Calculated properties

formula, symmetry, system, theory, theoretical smallest direct gap [eV]
Ti3S5Se, Cm, on the lattice of Ge3S5Se, HSE06, 0.624